We ran r2SCAN+rVV10 on rev-vdW-DF2 geometries on an ordered monolayer of the phosphonic acid C7H9O3P (R-PO(OH)2 → RPO3H* + ½ H2, R = benzyl) on bare Pt(111) surface (molecular coverage 4.28 nm⁻², 2 per periodic cell) (remark: not checked against measurements) and found that its reaction energy per molecule relative to the uncoated surface and gas-phase molecules (negative = favorable) is -1.33 eV and its substrate work function before coating is 5.84 eV.
When the phosphorus-yttrium pair (PGe–YGe) in α-quartz GeO2 (charge 0, C1 symmetry, local vibrational mode: the 3rd highest of 9, mainly a stretch of O-P) is calculated with r²SCAN (remark: may lie within the host's longitudinal optical band), the fraction of the mode's kinetic energy on one O atom 1.56 Å from the defect P atom is 0.62, the fraction of the mode's kinetic energy localized on the defect's P atom is 0.21 and the angle of the mode eigenvector to the crystallographic c axis at the defect's phosphorus atom is 25 degrees.
We ran detailed balance with unit sticking on RPBE//rev-vdW-DF2 on Al(N(CH3)2)2(EtCp) adsorbed on Al-terminated Ni2Al3(10-11) (remark: the same calculation in rev-vdW-DF2 missed its lab check on binding energies; an adsorbate's ring lies on the surface, and has nearly left its metal) and found that its log10 of the desorption rate constant in s⁻¹ at 200 °C is 9.6, its log10 of the desorption rate constant in s⁻¹ at 300 °C is 11.8 and its log10 of the desorption rate constant in s⁻¹ at 400 °C is 13.3.
We ran HSE06 on r2SCAN geometries on an O atom (bonded to 2 Ga and 1 Zn; 3.69 Å from the defect) at interstitial H (charge -1; as H on metal; nearest metals Zn at 1.7 Å, Zn at 1.8 Å, Zn at 2.3 Å, Zn at 2.4 Å and Zn at 2.7 Å) in amorphous Ga-Zn-O with Ga:Zn = 1:1 (remark: such values missed their lab check; a learned potential made the glass; usually not the lowest form at this charge; includes a lasting rearrangement of the glass) and found that its ¹⁷O QCC (C_Q) is 5.58 MHz.
When silver substituting for silicon (AgSi) in α-quartz SiO2 in P3_221 (charge +1, spin 1, about C1 symmetry, nucleus: O with 1 Si at 1.63 Å and 1 Ag at 1.89 Å, 3.15 Å from the atom with the most spin) is calculated with HSE06 (remark: a lower, rearranged state exists; may be spin-contaminated), the ¹⁷O A_iso is -4.41 MHz, the ¹⁷O dipolar hyperfine coupling T (A∥ = a_iso + 2T) is -22.2 MHz, the ¹⁷O CQ is -8.90 MHz, the asymmetry of the EFG tensor is 0.54, the site spin magnetisation (Voronoi-cell integration) is 0.230 electrons and the s-orbital spin population in the atom's PAW sphere is 0.003 electrons.
We ran r2SCAN + harmonic transition-state theory on B_i migration in TaN in P-62m (B on the N site with that N atom displaced, slowest direction, in the (001) plane) (remark: not checked against measurements; one saddle of the network is mostly a move of host atoms, with an assumed prefactor; most of the impurity would be trapped at vacancies, so a measured diffusivity would be lower) and found that its base-10 logarithm of the diffusivity D (m²/s) at 100 °C is -53.0, its base-10 logarithm of the diffusivity D (m²/s) at 400 °C is -32.5, its base-10 logarithm of the diffusivity D (m²/s) at 800 °C is -23.0, its activation energy for diffusion from the Arrhenius slope at 400 °C is 3.40 eV and its log₁₀[D₀/(m² s⁻¹)] at 400 °C is -7.0.
When the silicon-hydrogen pair (Si_Al–H_i) in θ-Al2O3 in C2/m (charge 0, C1 symmetry, local vibrational mode: the 2nd highest of 3) is calculated with r²SCAN, the H→D isotope shift of the defect's harmonic vibrational frequency is -491.1 cm-1 and the H/D wavenumber ratio in the harmonic approximation on deuteration of the defect is 1.390.
When an O vacancy in amorphous In-Ga-Zn oxide (In:Ga:Zn = 5:1:3) (168-atom sample no. 2) is calculated with r²SCAN (remark: a learned potential made the glass; not checked against measurements; the RPA puts such levels lower in energy), the (+2/0) charge transition level below the conduction band minimum, between the most stable site of each charge state is -0.68 eV.
When platinum substituting for zirconium (PtZr) in baddeleyite (ZrO2) (M_tot = 1 μ_B at q = -1, M_tot = 0 μ_B at q = -2, metastable state at q = -2) is calculated with HSE06 (remark: one charge is never the lowest (negative U); such barriers missed their lab check, and real ones can be far lower), the classical thermal barrier for electron capture from the 1D configuration-coordinate model, starting charge state -1 is 0.03 eV and the activation barrier for capture of an electron at charge -1, Marcus model is 0.02 eV.
We ran r²SCAN on the indium-sulfur pair (InHf–SO) in monoclinic HfO2 (charge +3, on the O site with 4 Hf at 2.14 to 2.25 Å, atom: S with 2 O at 1.60 to 1.62 Å, 1 In at 2.59 Å and 3 Hf at 2.67 to 3.28 Å, part of the defect) and found that its net Bader charge on S in the ground state is 1.16 e.
We ran RPBE//rev-vdW-DF2 on N2H4 adsorbed on Rh(111) precovered with 2.5 Me-amd per nm² (1.57 nm² cell, Me-amd: N,N'-dimethylacetamidinate) (remark: the same calculation in rev-vdW-DF2 missed its lab check on clean surfaces) and found that its adsorption energy, with more negative values meaning stronger binding is -0.15 eV.
When PF3 adsorbed on Si-terminated Mo5Si3(110) is calculated with detailed balance with unit sticking on RPBE//rev-vdW-DF2 (remark: the same calculation in rev-vdW-DF2 missed its lab check on binding energies), the log10 of the desorption rate constant in s⁻¹ at 200 °C is 11.0, the log10 of the desorption rate constant in s⁻¹ at 300 °C is 12.0 and the log10 of the desorption rate constant in s⁻¹ at 400 °C is 12.6.
We ran r²SCAN on an O atom (bonded to 3 Ga; 2.57 Å from the defect) at interstitial H (charge -1; as H on metal; nearest metals Ga at 1.5 Å, Ga at 2.5 Å, Ga at 2.8 Å, Ga at 2.9 Å and Ga at 2.9 Å) in amorphous Ga-Zn oxide (Ga:Zn = 5:1) (remark: not checked against measurements; a learned potential made the glass; usually not the lowest form at this charge; includes a lasting rearrangement of the glass; without the cell's charged background, about 0.2 eV higher per unit of positive charge; with the core hole its sign may differ) and found that its initial-state O 1s core-level binding energy shift relative to the O average in the defect-free film is -0.01 eV and its defect-induced initial-state shift in the O 1s binding energy of the same atom is -0.21 eV.
We ran PBEsol on Sb_2 on clean β-Si3N4(0001) (most stable structure located, not reacted with the substrate) (remark: the same calculation in r2SCAN+rVV10 missed its lab check; the surface is metastable, as it has a lower form) and found that its cluster binding energy per atom vs. separated adatoms on the surface (positive = bound) is 0.69 eV, its E_detach (one atom to an isolated adatom) is 1.38 eV and its cluster binding energy per atom with respect to atoms in vacuum (> 0 if bound) is 4.00 eV.
We ran HSE06 at r2SCAN's lattice on the beryllium-scandium pair (BeAl–ScAl) in AlN (C1 geometry, q = 0) and found that its mean Be–N distance (defect Be to 3 N neighbours) is 1.704 Å.
When P at the transition state for diffusion into the stepped Ru(10-15) surface (P at 1.0 atoms/nm², between the most stable on-surface site and the most stable site in the 2.15–4.3 Å subsurface region) is calculated with rev-vdW-DF2, the maximal displacement magnitude among host atoms is 0.45 Å and the host deformation energy is 3.48 eV.
We ran r2SCAN on HSE06 geometries on the vacancy-vacancy pair (VO–VO) in beta-Ga2O3 in C2/m (charge +1, spin 1/2, on the O site with 3 Ga at a mean 1.91 Å and the O site with 3 Ga at a mean 1.87 Å, about C1 symmetry, nucleus: O with 3 Ga at 1.85 to 1.95 Å, 1.9 Å from the atom with the most spin) (remark: this charge is never the stable one) and found that its ¹⁷O CQ is 6.72 MHz and its site spin magnetisation (Voronoi-cell integration) is 0.040 electrons.
When nitrogen interstitial in the subsurface region of Mo(111) (3 N* per cell, areal density 5.8 nm⁻², weakest-binding one moved to its minimum-energy site in the first 2.15 Å under the surface, other N* staying adsorbed) is calculated with rev-vdW-DF2 (remark: this method missed its lab check on pure metals), the energy difference ΔE with respect to N at the surface adsorption site is 1.16 eV.
When the band of the skeletal bend at C bonded to three C and Pt (mixed with the skeletal bend at CH bonded to two C, Ir and Pt; Ir-C stretch of CH2 bonded to C and Ir; the 2nd highest in wavenumber of 3 such; one mode per cell) at the reacting site after the step Pt(MeCp)Me3 → C9H15Pt* + H* (Pt(MeCp)Me3 dissociates at a C-H bond of the ring's methyl) on clean Ir(111) surface (cell area 1.0 nm²) is calculated with r2SCAN+rVV10 (remark: such values missed their lab check in r2SCAN+rVV10; the product may have lower forms), the harmonic vibrational frequency is 586 cm-1 and the harmonic band position after H → D exchange is 529 cm-1.
When the aqueous cleavage of the Nb-N bond of NbO(OH)2-NHNbO(OH)2 (a cluster model of the oxidised surface of a nitride of Nb) by H3PO4 (3 further explicit waters, etchant at 1 mol/L, a path on which the metal first binds the new group) is calculated with r2SCAN-D4/SMD//B3LYP-D4 (remark: this method missed its lab check; the metal has fewer neighbors than in many solids, so may react far more easily than its film; the metal may hold too few waters; ωB97M-V's barriers on metals are below measured ones; forms with a further bridge, which can be much lower, were left out), the Gibbs free energy barrier at 25 °C (largest rise from the reactants or any preceding minimum) is 30.5 kJ/mol and the log10 of the pseudo-first-order Eyring rate constant per bond in s⁻¹ at 25 °C and 1 mol/L etchant is 7.5.
When an O atom (bonded to 3 Ga; 2.77 Å from the defect) at an O vacancy (charge 0; the missing O was bonded to 2 Ga and 1 Zn; nearest metals Ga at 1.6 Å, Ga at 1.9 Å, Zn at 2.6 Å, Ga at 3.0 Å and Ga at 3.1 Å) in amorphous InGaZnO_x (In/Ga/Zn molar ratio 1/2/1) is calculated with r²SCAN (remark: such values missed their lab check; a learned potential made the glass), the ¹⁷O QCC (C_Q) is 6.16 MHz and the asymmetry ηQ of the quadrupole coupling tensor is 0.21.
We ran r2SCAN ΔSCF on r2SCAN+rVV10 geometries on a Cl atom (bonded to Si; one of 6 alike) of intact adsorbed Si2Cl6 on (NH2 + H)/Si(100)-(2×1) (one pair per dimer, all NH2 on one side of the row) (θ = 0.85 nm⁻²) (remark: not checked against measurements) and found that its Cl 2p3/2 binding energy shift relative to Cl bonded to Si in gas-phase Si2Cl6 is -2.95 eV, its initial-state component of the Cl 2p3/2 binding energy shift with respect to Cl bound to Si in gaseous Si2Cl6 is -1.52 eV and its final-state term of ΔBE(Cl 2p3/2) vs. gas-phase Si2Cl6 (reference Cl bonded to Si) is -1.43 eV.
We ran r2SCAN+rVV10 on a gain peak (mostly the O-H stretch of hydrogen-bonded OH bonded to Si; the 3rd highest in wavenumber of 3 such) in the infrared difference spectrum (after less before, reacting groups only, field normal to the surface, 20 cm-1 line width) of the step O-H* + HfCl4 → O-HfCl3* + HCl on 4H-SiC(0001), with one OH on each top Si atom (1.0 nm² cell) (remark: an idealized termination; the product may have lower forms) and found that its harmonic vibrational frequency is 3423 cm-1.
When the silicon-vacancy pair (SiHf–VO) in hafnon (HfSiO4) (C1 geometry, q = -2) is calculated with RPBE at r2SCAN's lattice, the mean Si–O distance (defect Si to 2 O neighbours) is 1.953 Å.